DFT results

## cubic Cu [Fm-3m, no. 225], pair of substitutional chlorine (replacing copper) and interstitial hydrogen atoms, 108-site supercell, 4.03 Å apart, sharing 1 host neighbour, H beside 6 Cu
r²SCAN results
shortest H-Cu distance: 1.81 Å